DFT-r2SCAN gives Rb2KMg2H7 [I4/mmm] a computed smallest direct gap of 4.12 eV.
r²SCAN+rVV10 gives the yttrium bismuth selenide Y₅BiSe₅ [No. 12] a 4d-projected electron count per Y site in the occupied bands of 2.0, a 6s-projected electron count per Bi site in the occupied bands of 1.5, a Bi 6s-band center vs. EF (occupied states) of -11.87 eV, a 6p-projected electron count per Bi site in the occupied bands of 3.8, a Bi 6p-band center vs. EF (occupied states) of -3.14 eV and a 4p-projected electron count per Se site in the occupied bands of 4.7.
DFT-r2SCAN predicts that Eu₂GeMoO₈ [No. 82] has a CBM effective mass of 11.00 m_e.
r²SCAN+rVV10 predicts that the Mössbauer signal from 155Gd nuclei in Br₂GdO₂Sb [No. 99] has a gadolinium isomer shift δIS (rel. to source in SmPd₃ matrix) of 0.52 mm/s, a Gd Mössbauer quadrupole coupling constant e²qQ of 4.21 mm/s, an electric field gradient Vzz at Gd of 9.57 ×10²¹ V/m² and an EFG asymmetry parameter η at the Gd site of 0.00.
r²SCAN+rVV10 gives La6BiAs5 [C2/m] (remark: metallic, and in good metals electrons carry most of the heat) a bulk/shear modulus ratio of 1.63, a longitudinal elastic wave velocity (vl) of 4.37 km s⁻¹, a vt of 2.54 km s⁻¹, a mean sound velocity vm of 2.82 km s⁻¹, a θD of 268 K and a κL,min of 0.54 W m-1 K-1.
DFT-r2SCAN predicts that Ag₂AsAuS₄ [No. 82] has a CBM effective mass of 0.09 m_e.
DFT-r2SCAN predicts that manganese thiophosphate [No. 14] has a CBM effective mass of 2.00 m_e.
r²SCAN+rVV10 gives AsCdCl [No. 11] a convex hull distance ΔE_hull of 77 meV atom⁻¹, an E_coh of 2.60 eV per atom and a D_calc of 5.01 g/cm^3.
DFT-r2SCAN predicts that HfTiZn₃ intermetallic [No. 63] has a magnitude of ms(Ti) with SOC of 0.46 μ_B and a total spin magnetic moment with spin-orbit coupling of 0.68 μB per formula unit.
DFT-r2SCAN gives V₄Ru₄Rh₅ intermetallic [No. 87] a ρλ along the worst axis of 15.2 ×10⁻¹⁶ Ω m².
r²SCAN+U gives TlCdUCl6 [P-31c] a magnitude of ms(U) with SOC of 2.61 μ_B and a total spin magnetic moment with spin-orbit coupling of 2.90 μB per formula unit.
r²SCAN+rVV10 gives Cs2AuTaSe4 [Fddd] a formation energy per atom of -1.07 eV per atom.